Simulation summary

## low quartz (silicon dioxide), C_Si–Zr_Si complex, charge -1, spin 1/2, about C1 symmetry, nucleus: Si with 4 O at 1.60 to 1.62 Å, 2.54 Å from the atom with the most spin
PBEsol on HSE06 geometries results
remark: a lower, rearranged state exists
local spin population from Voronoi analysis: 0.004 electrons

## polar orthorhombic hafnium dioxide (Pca21), Y_Hf–Zr_Hf complex, charge 0, spin 1/2, about C1 symmetry, nucleus: Hf with 7 O at 2.02 to 2.22 Å, 2.2 Å from the atom with the most spin
HSE results
remark: the electron may be partly the host's own
local spin population from Voronoi analysis: -0.019 electrons
PAW-sphere s spin population of the atom: -0.001 electrons
site-projected net spin of p character (PAW sphere): -0.001 electrons
d-orbital spin population in the atom's PAW sphere: -0.018 electrons

## monoclinic zirconium oxide (P21/c), Tc_Zr, charge -1, spin 1, about C1 symmetry, nucleus: Tc with 6 O at 2.00 to 2.22 Å, part of the defect and with the most spin
HSE results
local spin population from Voronoi analysis: 1.702 electrons
PAW-sphere s spin population of the atom: 0.007 electrons
site-projected net spin of p character (PAW sphere): 0.005 electrons
d-orbital spin population in the atom's PAW sphere: 1.574 electrons
N_f↑ − N_f↓ in the atom's PAW sphere: 0.001 electrons

## alpha-aluminium oxide, Cl_O–Zr_Al complex, charge 0, spin 1, about C1 symmetry, nucleus: Zr with 5 O at 2.11 to 2.31 Å and 1 Cl at 2.35 Å, part of the defect and with the most spin
HSE results
remark: the ground state is unsure
local spin population from Voronoi analysis: 1.277 electrons
PAW-sphere s spin population of the atom: 0.095 electrons
site-projected net spin of p character (PAW sphere): -0.004 electrons
d-orbital spin population in the atom's PAW sphere: 0.954 electrons
N_f↑ − N_f↓ in the atom's PAW sphere: 0.002 electrons

## cubic gallium(III) arsenide, Si_As–V_Ga complex, charge -1, spin 1/2, about Cs symmetry, nucleus: Ga with 4 As at 2.45 to 2.48 Å, 6.04 Å from the atom with the most spin, mean of 2 alike
PBEsol on HSE06 geometries results
remark: this charge is never the stable one; not a gapped ground state in this method
local spin population from Voronoi analysis: 0.012 electrons

## diamond cubic silicon (Fd-3m), Ga_Si–Co_i complex, charge 0, spin 1, about C3v symmetry, nucleus: Co with 1 Ga at 2.43 Å and 9 Si at 2.45 to 2.76 Å, part of the defect and with the most spin
r2SCAN on HSE06 geometries results
local spin population from Voronoi analysis: 1.639 electrons

## 4H-silicon carbide, B_C–Si_C complex, 4H polytype, charge 0, spin 1/2, on the quasi-cubic site of C and the quasi-cubic site of C, about C1 symmetry, nucleus: Si with 3 C at 1.88 to 1.89 Å and 1 B at 1.98 Å, 1.98 Å from the atom with the most spin
DD-PBE0 on HSE06 geometries results
local spin population from Voronoi analysis: 0.083 electrons

## wurtzite aluminum nitride (P63mc), Mo_Al, charge 0, spin 1/2, about Cs symmetry, nucleus: Al with 4 N at 1.87 to 1.91 Å, 3.3 Å from the atom with the most spin, mean of 2 alike
DD-PBE0 on HSE06 geometries results
remark: the ground state is unsure
local spin population from Voronoi analysis: 0.003 electrons

## diamond-cubic Ge (Fd-3m), N on Ge's site next to interstitial O, at the measured lattice, charge 0, spin 1/2, about C1 symmetry, nucleus: Ge with 4 Ge at 2.45 Å, 4.01 Å from the atom with the most spin
PBEsol on HSE06 geometries results
local spin population from Voronoi analysis: 0.033 electrons

## beta-silicon nitride (P63/m), Ge_Si–P_Si complex, charge 0, spin 1/2, about C1 symmetry, nucleus: Si with 4 N at 1.72 to 1.74 Å, 5.93 Å from the atom with the most spin
PBEsol on HSE06 geometries results
remark: this charge is never the stable one
local spin population from Voronoi analysis: 0.013 electrons

## hexagonal lanthanum(III) oxide (P-3m1), Al_La–H_i complex, charge 0, spin 1/2, about C1 symmetry, nucleus: La with 7 O at 2.41 to 2.99 Å, 3.8 Å from the atom with the most spin
DD-PBE0 on HSE06 geometries results
remark: this charge is never the stable one; the cell is far too small for this state
local spin population from Voronoi analysis: 0.121 electrons

## HfSiO4 (I41/amd), Ti on Hf's site, charge -2, spin 1, about Cs symmetry, nucleus: Si with 4 O at 1.60 to 1.64 Å, 3.66 Å from the atom with the most spin, mean of 2 alike
r2SCAN on HSE06 geometries results
local spin population from Voronoi analysis: 0.004 electrons

## sinoite (disilicon dinitride oxide), Mn_Si, charge 0, spin 3/2, about C1 symmetry, nucleus: Si with 1 O at 1.62 Å and 3 N at 1.72 to 1.73 Å, 2.97 Å from the atom with the most spin
r2SCAN on HSE06 geometries results
local spin population from Voronoi analysis: 0.009 electrons

## rutile stannic oxide (P42/mnm), Al_Sn–Nb_Sn complex, charge +1, spin 1/2, about Cs symmetry, nucleus: Sn with 6 O at 2.05 to 2.10 Å, 4.63 Å from the atom with the most spin, mean of 2 alike
DD-PBE0 on HSE06 geometries results
local spin population from Voronoi analysis: 0.000 electrons

## 3C-gallium(III) phosphide, P_Ga, charge +1, spin 1/2, about C3v symmetry, nucleus: Ga with 4 P at 2.36 Å, 5.87 Å from the atom with the most spin, mean of 3 alike
HSE results
local spin population from Voronoi analysis: 0.008 electrons
PAW-sphere s spin population of the atom: 0.003 electrons
site-projected net spin of p character (PAW sphere): 0.005 electrons
d-orbital spin population in the atom's PAW sphere: 0.001 electrons

## cubic yttrium(III) oxide (Ia-3), Sn_Y, charge -2, spin 1/2, on the Y site with 6 O at a mean 2.28 Å, about C3 symmetry, nucleus: Y with 6 O at 2.25 to 2.32 Å, 5.9 Å from the atom with the most spin, mean of 3 alike
r2SCAN on HSE06 geometries results
remark: this charge is never the stable one
local spin population from Voronoi analysis: 0.001 electrons